CsNaSe in P4/nmm, No. 129 | DFT-r2SCAN | electronic contribution to the dielectric constant from r2SCAN 3.78
Ba2TiPoO6 in R-3, No. 148 | DFT-r2SCAN | electronic contribution to the dielectric constant from r2SCAN 5.96
LiCa2CuP2 in Pnma, No. 62 | DFT-r2SCAN | electronic contribution to the dielectric constant from r2SCAN 9.20
LiAl(TeO3)2 in P3m1 | DFT-r2SCAN | electronic contribution to the dielectric constant from r2SCAN 3.54
orthorhombic TlF in Pbcm, No. 57 | DFT-r2SCAN | electronic contribution to the dielectric constant from r2SCAN 4.09
LiLa2SbO6 in R-3, No. 148 | DFT-r2SCAN | electronic contribution to the dielectric constant from r2SCAN 4.24
BeCO3·H2O in P1, No. 1 | DFT-r2SCAN | electronic contribution to the dielectric constant from r2SCAN 2.42
CaMgTi2O6 in R-3, No. 148 | DFT-r2SCAN | electronic contribution to the dielectric constant from r2SCAN 4.39
Ba7HfSn6O21 in R-3, No. 148 | DFT-r2SCAN | electronic contribution to the dielectric constant from r2SCAN 4.27
MgIn2Se4 in Imma | DFT-r2SCAN | electronic contribution to the dielectric constant from r2SCAN 8.08
Li7Ag2As3 in I-4m2, No. 119 | DFT-r2SCAN | electronic contribution to the dielectric constant from r2SCAN 11.30
Li2SiO3 in Cmc2_1, No. 36 | DFT-r2SCAN | electronic contribution to the dielectric constant from r2SCAN 2.56
InOI in Pmmn, No. 59 | DFT-r2SCAN | electronic contribution to the dielectric constant from r2SCAN 4.82
Li2Be(CN2)2 in I-42d, No. 122 | DFT-r2SCAN | electronic contribution to the dielectric constant from r2SCAN 2.67
AlAsSe3 in Cmc2_1, No. 36 | DFT-r2SCAN | electronic contribution to the dielectric constant from r2SCAN 10.23
K2BaSnS4 in Cm, No. 8 | DFT-r2SCAN | electronic contribution to the dielectric constant from r2SCAN 4.33
cubic perovskite CsCaBr3 | DFT-r2SCAN | electronic contribution to the dielectric constant from r2SCAN 2.91
KGeIF2 in P2_1/m, No. 11 | DFT-r2SCAN | electronic contribution to the dielectric constant from r2SCAN 3.02
LiInRh4O8 in F-43m, No. 216 | DFT-r2SCAN | electronic contribution to the dielectric constant from r2SCAN 7.29
GaRhO3 in C2/m, No. 12 | DFT-r2SCAN | electronic contribution to the dielectric constant from r2SCAN 5.98
K3BAs2 in C2/c, No. 15 | DFT-r2SCAN | electronic contribution to the dielectric constant from r2SCAN 4.45
Ba(ClO2)2 in C2, No. 5 | DFT-r2SCAN | electronic contribution to the dielectric constant from r2SCAN 2.82
La3Si6N11 in P4bm, No. 100 | DFT-r2SCAN | electronic contribution to the dielectric constant from r2SCAN 5.13
CsBe2(BO3)F2 in R32 | DFT-r2SCAN | electronic contribution to the dielectric constant from r2SCAN 2.24